Calculated properties

reaction Mo2N(s) + MoBr4(g) → 2 MoBr2(s) + MoN(s) | r²SCAN+rVV10//rev-vdW-DF2 (remark: this method missed its lab check, putting depositions too far uphill) | electronic energy of reaction -2.67 eV | reaction Gibbs energy at 200 °C with all gaseous species at partial pressures of 1 bar -1.39 eV | reaction Gibbs energy at 300 °C with all gaseous species at partial pressures of 1 bar -1.14 eV | reaction Gibbs energy at 400 °C with all gaseous species at partial pressures of 1 bar -0.89 eV